Computed values

optB88-vdW//rev-vdW-DF2 predicts that monoclinic MoOF₄ [P2₁/c] (remark: not checked against measurements; has imaginary modes) has an E_form (from solid Mo and O₂ gas and F₂ gas) of -2.59 eV/atom.
r2SCAN+rVV10 predicts that the reaction HfCl4 → HfCl3* + Cl* at a full inhibitor layer of methanesulfonic acid (bound by MeSO3H → CH3SO3* + ½ H2; 6.1 per nm²), less one molecule per cell, on clean (110) surface of tungsten (1.48 nm² cell) (remark: not checked against measurements; the inhibitors move aside, over an unknown barrier) has a reaction energy before product desorption, relative to the separated reactants of -1.42 eV.
r2SCAN-D4//PBE0-D3(BJ) gives gaseous CrBr3 a quartet-to-broken-symmetry-doublet energy difference of 62.8 kJ/mol.
LAK on r2SCAN geometries gives a Ga atom (neighbours O at 1.80, 1.85 and 1.89 Å; nearest metal Ga at 2.83 Å; 1.79 Å from the defect) with the most spin in its sphere at an O vacancy (charge +1; the missing O was bonded to 3 Ga; nearest metals Ga at 1.8 Å, Ga at 1.8 Å, Ga at 2.4 Å, Ga at 3.3 Å and Zn at 3.4 Å) in amorphous 1:2:1 indium-gallium-zinc oxide (remark: a learned potential made the glass; this form is never the stable one in HSE06) a s-projected atomic spin population (PAW sphere) of 0.063 electrons, an atomic p spin population (PAW sphere) of 0.085 electrons and an atomic d spin population ρd within the PAW radius of 0.011 electrons.
transition-state theory on rev-vdW-DF2//r2SCAN+rVV10 gives the reaction O-H* + PCl3 → O-PCl2* + HCl on amorphous HfO2 with 6.7 OH per nm² (1.19 nm² cell, gas at 10 Pa) (remark: this method missed its lab check on sticking probabilities; one patch of a glass that a learned potential made; other bonds change too; with estimated vibrations) a log10 k_fwd (k_fwd in s⁻¹, adsorbed reactant) at 250 °C of 6.9.
scalar-relativistic ωB97M-V predicts that an isolated neutral Sb–La atom pair (lowest electronic state found, relative to the separate atoms) (remark: not checked against measurements) has a pair potential V(r) at r = 2.4 Å of -1.721 eV and a pair potential V(r) at r = 2.6 Å of -2.509 eV.
CCSD(T)//ωB97X-D3(BJ) gives SiCl₄ + CH₃ → SiCl₃ + CH₃Cl (abstraction, gas phase) an enthalpy change from reactants to products at 298 K of 111.3 kJ/mol.
HSE06 on r2SCAN geometries gives a Ga atom (bonded to 4 O; 3.09 Å from the defect) at an O vacancy holding one H (charge -1; as H on metal; the missing O was bonded to 3 In; nearest metals In at 1.6 Å, In at 2.1 Å, Ga at 3.1 Å, In at 3.5 Å and In at 3.6 Å) in a-In-Ga-O (cation ratio In:Ga = 1:1) (remark: such values missed their lab check; a learned potential made the glass; it may ionize in a larger cell; metals trap two of the electrons, and in HSE06 such forms are almost never as stable as charge +1) a ⁷¹Ga quadrupolar coupling constant C_Q of 19.8 MHz.